Computed values

NbCoNiAl in F-43m, (110) surface, 6.3 Å film by HSE06 (remark: doubtful: it includes the strain energy of another functional's geometry) -> E_surf 2.28 J/m^2
YRhPdIn in F-43m, (110) surface, 7.0 Å film by PBEsol -> E_surf 1.21 J/m^2
Rb2PdI6 in Fm-3m, (111) surface, 6.4 Å film by SCAN+rVV10 (remark: doubtful: it includes the strain energy of another functional's geometry) -> E_surf 0.13 J/m^2
Sr2Ca2Bi2S in I4/mmm, (100) surface, 12.9 Å film by LDA (remark: doubtful: it includes the strain energy of another functional's geometry) -> E_surf 0.67 J/m^2